formula & system & theory & remark & infrared intensity (per cell, field normal to the surface) [km/mol] \\
\hline
β-Si3N4(0001) with 6.0 NH2 and 6.0 NH per nm² & band of the antisymmetric deformation of CH3 bonded to C (mixed with the bend of CH bonded to two C and Ru; 3 modes per cell) at the reacting site after the step N-H* + Ru(EtCp)(dmpd) → N-Ru(EtCp)* + Hdmpd (dmpd = 2,4-dimethylpentadienyl), 1.5 nm² cell & r2SCAN+rVV10 & not checked against measurements; the product may have lower forms & 5.9 \\
amorphous SiO2 surface model (OH coverage = 4.1 nm⁻²) & band of the O-H stretch of OH bonded to Hf (the lower in wavenumber of 2 such; one mode per cell) at the reacting site after the step O-H* + O-Hf(OH)3* → (O)2Hf(OH)2* + H2O (earlier: HfCl4 binds at O-H and loses Cl as HCl, then H2O replaces the grafted group's Cl with OH, releasing HCl (three times)), cell area 1.5 nm² & rev-vdW-DF2 & not checked against measurements; one small patch, and a learned potential made the glass; the product may have lower forms & 6.8 \\
bare Si(001)-2×1 & band of the antisymmetric deformation of SnH3 bonded to Ge (2 modes per cell) at the reacting site after the step SnH4(g) → SnH3* + H* (at neighbouring atoms of two dimers in one row (bare Ge and bare Ge)), cell area 2.4 nm² & DFT (PBEsol) & not checked against measurements; the product may have lower forms & 1.0 \\
amorphous InGaZnO4 with 6.9 OH per nm² & band of the antisymmetric C-H stretch of CH2 bonded to C and N (2 modes per cell) at the reacting site before the step O-SiH2(NEt2)* + H2O → O-SiH2(OH)* + HNEt2 (earlier: SiH2(NEt2)2 binds at O-H and loses NEt2 as HNEt2), 1.2 nm² cell & r2SCAN+rVV10 & not checked against measurements; one small patch, and a learned potential made the glass & 1.7 \\
amorphous HfO2 surface model (OH coverage = 6.7 nm⁻²) & band of the bend of OH bonded to two Hf (mixed with the bend of OH bonded to Hf and Mo; the 3rd highest in wavenumber of 4 such; one mode per cell) at the reacting site after the step O-H* + MoO2Cl2 → O-MoO2Cl* + HCl, cell area 1.2 nm² & DFT (PBEsol) & not checked against measurements; one small patch, and a learned potential made the glass; the product may have lower forms & 0.0 \\